orthorhombic NaSe (Cmce) by r²SCAN (remark: doubtful: it relaxed to a cell whose proportions differ from the given one's by over 8%) => volume per atom 24.7 Å^3/atom